DFT results

Calculations on cubic BaTiO3 (Pm-3m) (-0.75% biaxial strain in the (001) plane) with optB86b-vdW yield an electron effective mass of 0.57 m_e. Experimentally, BaTiO3 (P4mm) has an electron mass of 6.5 m_e (n-type).
With DFT (LDA), we obtain for monoclinic Zn3MgSSe3 (No. 6) ((001) in-plane biaxial strain of +1%) an electron effective mass of 0.12 m_e.
With DFT-r2SCAN, we obtain for tetragonal GaIn2AlAs4 (No. 111) (-0.8% [001] uniaxial strain) an electron effective mass of 0.06 m_e.
With DFT-PBEsol, we obtain for rhombohedral Ti2CdNiO6 (No. 146) (remark: doubtful) an electron effective mass of 4.69 m_e.
Calculations on rhombohedral Nb2BiTaLi4O12 (No. 146) (uniaxial ε_[0001] = +3%, ε_⊥ = 0) with r2SCAN+D3(BJ) yield an electron effective mass of 2.44 m_e.
Calculations on orthorhombic Zn2Pb2TeSe3 (No. 42) with DFT (LDA) yield an electron effective mass of 0.27 m_e.
Calculations on orthorhombic SnTi2Ba3O9 (No. 65) ([010]–[100] shear strain: +3.38%) with DFT-r2SCAN (remark: doubtful) yield an electron effective mass of 1.50 m_e.
Calculations on cubic NiScAs (No. 216) with WC yield an electron effective mass of 1.04 m_e.
Calculations on rhombohedral GeSi6C7 (No. 160) with DFT-PBEsol yield an electron effective mass of 0.42 m_e.
Calculations on a two-dimensional crystal of MoWS4 (uniaxial Δa/a_0 = -1.5%, with a the shortest lattice vector) with DFT-PBEsol (remark: doubtful) yield an electron effective mass of 0.49 m_e.
With LDA (VWN), we obtain for zinc-blende ZnSe (F-43m) (+2.4% biaxial strain in the (001) plane) an electron effective mass of 0.08 m_e. Experiment gives unstrained ZnSe (cubic, F-43m) an electron mass of 0.17 m_e.
With DFT-PBE, we obtain for rhombohedral GaBAsSb (No. 160) (remark: doubtful) an electron effective mass of 0.32 m_e.